Simulation summary

Q: What does HSE give for C on O's site with added H near the interface of amorphous HfO2 on amorphous In3GaZn2O8 (0.5 Å into the amorphous In3GaZn2O8 from interface 1) (remark: one site in one model; the defect moves or rebonds away from this site; the passivant doesn't stay bonded at the defect; not checked against measurements)?
A: The H binding energy relative to interstitial H 6.3 Å into a-In3GaZn2O8, positive if bound, EF at the VBM of a-In3GaZn2O8 is -0.56 eV, the binding energy (positive if bound) relative to interstitial H 6.3 Å into the amorphous In3GaZn2O8, Fermi level at mid-gap of amorphous In3GaZn2O8 is -0.56 eV and the H binding energy relative to interstitial H 6.3 Å into a-In3GaZn2O8, positive if bound, EF at the CBM of a-In3GaZn2O8 is -0.56 eV.